Calculated properties

| formula | space group | system | theory | calculated band gap [eV] |
|---|---|---|---|---|
| intermetallic La2Ir3Hg | No. 166 | - | HSE12s | 0.00 |
| intermetallic VNi2Ga | No. 123 | (110) surface plane, 7.4 Å thick layer | vdW-DF-cx | 0.00 |